With r²SCAN, we obtain for NaScAs2O7 (space group C2, #5) a Sc quadrupolar coupling constant CQ (absolute value) of 5.19 MHz, a highest zero-field quadrupole resonance frequency of the Sc nuclei of 1.08 MHz, a Vzz(As) of 12.9 ×10²¹ V/m², an asymmetry parameter of the electric field gradient at As of 0.15, an As quadrupolar coupling constant CQ (absolute value) of 96.8 MHz and a highest zero-field quadrupole resonance frequency of the As nuclei of 48.6 MHz.

Calculations on KVO2(SO4)·H2O (space group P212121) with r²SCAN yield a V quadrupolar coupling constant CQ (absolute value) of 5.09 MHz, a highest zero-field quadrupole resonance frequency of the V nuclei of 1.06 MHz, a Vzz(S) of 2.98 ×10²¹ V/m², an asymmetry parameter of the electric field gradient at S of 0.98, a S quadrupolar coupling constant CQ (absolute value) of 5.00 MHz and a highest zero-field quadrupole resonance frequency of the S nuclei of 2.87 MHz.

Calculations on MnVS3 (space group P21/m) with r²SCAN yield a V quadrupolar coupling constant CQ (absolute value) of 2.51 MHz and a highest zero-field quadrupole resonance frequency of the V nuclei of 0.519 MHz.

With r²SCAN, we obtain for Rh5ZnB2 (space group Immm, #71) a B quadrupolar coupling constant CQ (absolute value) of 0.429 MHz and a highest zero-field quadrupole resonance frequency of the B nuclei of 0.215 MHz.

With r²SCAN, we obtain for CaFeRuB2 (space group I-4m2) a B quadrupolar coupling constant CQ (absolute value) of 1.49 MHz and a highest zero-field quadrupole resonance frequency of the B nuclei of 0.752 MHz.

With r²SCAN, we obtain for Ag2MnGeS4 (space group Pna2_1, #33) a Ge quadrupolar coupling constant CQ (absolute value) of 3.37 MHz and a highest zero-field quadrupole resonance frequency of the Ge nuclei of 0.552 MHz.

Calculations on La4RuBi2 (space group I4/mmm) with r²SCAN+rVV10 yield a Bi quadrupolar coupling constant CQ (absolute value) of 159 MHz and a highest zero-field quadrupole resonance frequency of the Bi nuclei of 26.6 MHz.

Calculations on CaCoSn3 (space group I4mm, #107) with r²SCAN yield a Co quadrupolar coupling constant CQ (absolute value) of 11.0 MHz and a highest zero-field quadrupole resonance frequency of the Co nuclei of 2.37 MHz.

Calculations on LaYPdGa (space group Amm2, #38) with r²SCAN yield a Ga quadrupolar coupling constant CQ (absolute value) of 5.70 MHz and a highest zero-field quadrupole resonance frequency of the Ga nuclei of 3.10 MHz.

Calculations on Y6Ge2Te3S (space group C2/m) with r²SCAN+rVV10 yield a S quadrupolar coupling constant CQ (absolute value) of 1.43 MHz and a highest zero-field quadrupole resonance frequency of the S nuclei of 0.817 MHz.

Calculations on InTa2Te4 (space group Imm2, #44) with r²SCAN+rVV10 yield a Ta quadrupolar coupling constant CQ (absolute value) of 1086 MHz and a highest zero-field quadrupole resonance frequency of the Ta nuclei of 233 MHz.

Calculations on Hf3NiRhAuAl3 (space group P-6, #174) with r²SCAN yield an Al quadrupolar coupling constant CQ (absolute value) of 3.04 MHz and a highest zero-field quadrupole resonance frequency of the Al nuclei of 0.872 MHz.

With r²SCAN, we obtain for Cs2LiCuH4 (space group Fddd, #70) a Li quadrupolar coupling constant CQ (absolute value) of 0.253 MHz, a highest zero-field quadrupole resonance frequency of the Li nuclei of 0.127 MHz, a Vzz(Cu) of -1.46 ×10²¹ V/m², an asymmetry parameter of the electric field gradient at Cu of 0.37, a Cu quadrupolar coupling constant CQ (absolute value) of 7.78 MHz and a highest zero-field quadrupole resonance frequency of the Cu nuclei of 3.98 MHz.

With r²SCAN, we obtain for KCoZnH6 (space group P312) a Co quadrupolar coupling constant CQ (absolute value) of 25.1 MHz, a highest zero-field quadrupole resonance frequency of the Co nuclei of 5.39 MHz, a Vzz(Zn) of 9.79 ×10²¹ V/m², an asymmetry parameter of the electric field gradient at Zn of 0.00, a Zn quadrupolar coupling constant CQ (absolute value) of 28.9 MHz and a highest zero-field quadrupole resonance frequency of the Zn nuclei of 8.66 MHz.

Calculations on KH2Cl3 (space group C2/c, #15) with r²SCAN yield a H quadrupolar coupling constant CQ (absolute value) of 0.084 MHz and a highest zero-field quadrupole resonance frequency of the H nuclei of 0.064 MHz.

With r²SCAN+rVV10, we obtain for CsLi2Br2Cl (space group Cmcm, #63) a Li quadrupolar coupling constant CQ (absolute value) of 0.059 MHz, a highest zero-field quadrupole resonance frequency of the Li nuclei of 0.031 MHz, a Vzz(Br) of -2.87 ×10²¹ V/m², an asymmetry parameter of the electric field gradient at Br of 0.53, a Br quadrupolar coupling constant CQ (absolute value) of 21.4 MHz and a highest zero-field quadrupole resonance frequency of the Br nuclei of 11.2 MHz.

With r²SCAN, we obtain for BaNiZn2 (space group Cmcm) a Ni quadrupolar coupling constant CQ (absolute value) of 15.3 MHz, a highest zero-field quadrupole resonance frequency of the Ni nuclei of 7.72 MHz, a Vzz(Zn) of 6.43 ×10²¹ V/m², an asymmetry parameter of the electric field gradient at Zn of 0.17, a Zn quadrupolar coupling constant CQ (absolute value) of 19.0 MHz and a highest zero-field quadrupole resonance frequency of the Zn nuclei of 5.65 MHz.

Calculations on ScZnGa (space group P6_3/mmc, #194) with r²SCAN yield a Zn quadrupolar coupling constant CQ (absolute value) of 16.4 MHz, a highest zero-field quadrupole resonance frequency of the Zn nuclei of 4.91 MHz, a Vzz(Ga) of 5.93 ×10²¹ V/m², an asymmetry parameter of the electric field gradient at Ga of 0.00, a Ga quadrupolar coupling constant CQ (absolute value) of 24.5 MHz and a highest zero-field quadrupole resonance frequency of the Ga nuclei of 12.3 MHz.

With r²SCAN, we obtain for ZrMn4B2 (space group Cmmm) a B quadrupolar coupling constant CQ (absolute value) of 0.258 MHz and a highest zero-field quadrupole resonance frequency of the B nuclei of 0.130 MHz.

Calculations on Rb2Mo2O5(C2O4)2·2H2O (space group P21/c) with r²SCAN+U+rVV10 yield a Mo quadrupolar coupling constant CQ (absolute value) of 5.41 MHz and a highest zero-field quadrupole resonance frequency of the Mo nuclei of 1.50 MHz.

Calculations on Sc5Mg2Ni2Au (space group P4/mbm) with r²SCAN yield a Ni quadrupolar coupling constant CQ (absolute value) of 21.1 MHz and a highest zero-field quadrupole resonance frequency of the Ni nuclei of 12.0 MHz.

Calculations on CaPd3PtB (space group P6/mmm) with r²SCAN yield a B quadrupolar coupling constant CQ (absolute value) of 0.548 MHz and a highest zero-field quadrupole resonance frequency of the B nuclei of 0.274 MHz.

Calculations on Cs2BiTe3 (space group Cmcm) with r²SCAN+rVV10 yield a Bi quadrupolar coupling constant CQ (absolute value) of 324 MHz and a highest zero-field quadrupole resonance frequency of the Bi nuclei of 51.5 MHz.

With r²SCAN+U, we obtain for CaVSb2O8 (space group Cmmm, #65) a V quadrupolar coupling constant CQ (absolute value) of 10.7 MHz, a highest zero-field quadrupole resonance frequency of the V nuclei of 2.29 MHz, a Vzz(Sb) of 10.7 ×10²¹ V/m², an asymmetry parameter of the electric field gradient at Sb of 0.55, a Sb quadrupolar coupling constant CQ (absolute value) of 140 MHz and a highest zero-field quadrupole resonance frequency of the Sb nuclei of 39.9 MHz.

With r²SCAN+U, we obtain for Ba3CrSb2O9 (space group P-3m1, #164) a Sb quadrupolar coupling constant CQ (absolute value) of 17.4 MHz and a highest zero-field quadrupole resonance frequency of the Sb nuclei of 5.22 MHz.

Calculations on CrFe2Ni (space group I-4m2, #119) with r²SCAN yield a Ni quadrupolar coupling constant CQ (absolute value) of 4.04 MHz and a highest zero-field quadrupole resonance frequency of the Ni nuclei of 2.02 MHz.

Calculations on BaNbSbO6 (space group P-31c, #163) with r²SCAN yield a Nb quadrupolar coupling constant CQ (absolute value) of 18.2 MHz, a highest zero-field quadrupole resonance frequency of the Nb nuclei of 3.04 MHz, a Vzz(Sb) of -0.147 ×10²¹ V/m², an asymmetry parameter of the electric field gradient at Sb of 0.00, a Sb quadrupolar coupling constant CQ (absolute value) of 1.93 MHz and a highest zero-field quadrupole resonance frequency of the Sb nuclei of 0.580 MHz.

Calculations on K2PaCl4F2 (space group C2/m) with r²SCAN+rVV10 yield a Cl quadrupolar coupling constant CQ (absolute value) of 6.44 MHz, a highest zero-field quadrupole resonance frequency of the Cl nuclei of 3.60 MHz, a Vzz(F) of 1.58 ×10²¹ V/m² and an asymmetry parameter of the electric field gradient at F of 0.55.

Calculations on C2H8Cl3CuN (space group C2/c) with r²SCAN+rVV10 yield a Cu quadrupolar coupling constant CQ (absolute value) of 70.6 MHz and a highest zero-field quadrupole resonance frequency of the Cu nuclei of 36.9 MHz.

With r²SCAN, we obtain for HfAuAl2 (space group P4/mmm, #123) an Al quadrupolar coupling constant CQ (absolute value) of 10.2 MHz and a highest zero-field quadrupole resonance frequency of the Al nuclei of 3.02 MHz.

Calculations on MoSi2-type Hf2Cu (space group I4/mmm) with r²SCAN yield a Cu quadrupolar coupling constant CQ (absolute value) of 21.4 MHz and a highest zero-field quadrupole resonance frequency of the Cu nuclei of 10.7 MHz.

With r²SCAN, we obtain for TaGa2Al (space group I4/mmm, #139) a Ga quadrupolar coupling constant CQ (absolute value) of 16.4 MHz, a highest zero-field quadrupole resonance frequency of the Ga nuclei of 8.21 MHz, a Vzz(Al) of 4.58 ×10²¹ V/m², an asymmetry parameter of the electric field gradient at Al of 0.00, an Al quadrupolar coupling constant CQ (absolute value) of 16.2 MHz and a highest zero-field quadrupole resonance frequency of the Al nuclei of 4.87 MHz.